Calculated properties

- cubic gallium monophosphide: r²SCAN with the gap of HSE06, with independent particles highest principal refractive index at 1550 nm 2.99
- Sc2ZrRu3 (space group P-3m1), gap: HSE06, wavelength: 365, period: 100, width: 30, height: 120: Meep, on r²SCAN wire-grid extinction ratio at 365 nm 38.8 dB, wire-grid transmittance at 365 nm 67 %
- Al2MgSiAs4 (space group I-42m), temperature: 300: r2SCAN lattice thermal conductivity in its best direction at 300 K by the Boltzmann equation in r2SCAN 37.26 W/(m K), mean lattice thermal conductivity with one isotope of each element at 300 K by the Boltzmann equation in r2SCAN 37.14 W/(m K), share of the heat-carrying phonons' scattering that is by four-phonon collisions at 300 K by the Boltzmann equation in r2SCAN 11.0 %, free path beyond which half of the heat is carried at 300 K by the Boltzmann equation in r2SCAN 356.7 nm, lattice thermal conductivity along a at 300 K by the Boltzmann equation in r2SCAN 36.66 W/(m K), lattice thermal conductivity along b at 300 K by the Boltzmann equation in r2SCAN 36.66 W/(m K)
- La3AgIn2S8 (space group I-42d), temperature: 300: Boltzmann equation in r²SCAN mean lattice thermal conductivity at 300 K by the Boltzmann equation in r2SCAN 0.58 W/(m K), lattice thermal conductivity in its worst direction at 300 K by the Boltzmann equation in r2SCAN 0.56 W/(m K), ratio of the best direction's lattice thermal conductivity to the worst's at 300 K by the Boltzmann equation in r2SCAN 1.07, mean width of the phonons, as a share of their frequency, in r2SCAN at 300 K 5.2 %, share of the lattice thermal conductivity that is tunnelling between modes in r2SCAN at 300 K 52 %
- GaInTlI3 (space group P2_1/m): r²SCAN+rVV10 volume 35.6 Å³ per atom
- strontianite (SrCO3) (space group Pnma): r2SCAN magnetic moment 0.00 μB per atom
- In4LiP3TeS (space group R3m): HSE06 calculated least direct gap 1.13 eV
- MnZr(BO3)2 (space group R-3): r²SCAN+U calculated least direct gap 3.69 eV, calculated band gap with spin-orbit coupling 3.69 eV
- WErB4 (space group P6/mmm), (10-13)-oriented surface: r2SCAN surface energy 2.20 J/m²
- SnNi2Hf2 (space group P4_2/mnm): r²SCAN, for the best-conducting or the mean polarisation (remark: above a zero of ε1 at 0.40 eV that is too damped to count) energy of the lowest plasmon for the best-conducting or the mean polarisation 16.73 eV
- HgBeSe2 (space group I-42d), temperature: 300, mass of: Hg, mass: 65.4: Boltzmann equation in the hybrid HSE06, with Hg's mass set to 65.4 share of the lattice thermal conductivity that is tunnelling between modes at 300 K by the Boltzmann equation in HSE06, with one element's mass changed 3.86 %, share of the heat-carrying phonons' scattering that is by four-phonon collisions at 300 K by the Boltzmann equation in HSE06, with one element's mass changed 17.8 %, free path beyond which half of the heat is carried at 300 K by the Boltzmann equation in HSE06, with one element's mass changed 103.8 nm, lattice thermal conductivity along a at 300 K by the Boltzmann equation in HSE06, with one element's mass changed 4.20 W/(m K), lattice thermal conductivity along b at 300 K by the Boltzmann equation in HSE06, with one element's mass changed 4.20 W/(m K), lattice thermal conductivity along c at 300 K by the Boltzmann equation in HSE06, with one element's mass changed 3.68 W/(m K)
- KIO3 (space group R3c): r2SCAN hydrostatic piezoelectric coefficient 47.0 pC/N, largest piezoelectric shear coefficient 65.9 pC/N, largest coupling of a shear thickness vibration 20.3 %